{"compound": "wurtzite GaN", "space_group": "No. 186", "system": "(10-10) slab, t_film = 11.2 Å", "method": "SCAN", "remark": "doubtful: it includes the strain energy of another functional's geometry", "specific surface energy [J m-2]": 1.8}
{"compound": "CsCl-type TaW", "system": "(110) slab, t_film = 9.2 Å", "method": "MACE-MPA-0 (machine-learned potential)", "specific surface energy [J m-2]": 3.0}